At the r2SCAN meta-GGA level, an isolated sheet of SnBiSbTe4 (R3m, No. 160) (1-layer) (remark: doubtful: it includes the strain energy of another functional's geometry) shows a formation energy of -0.21 eV per atom.
At the DFT (PBE) level, BiSbAs2O10 (P-1) shows a formation energy of -1.04 eV per atom.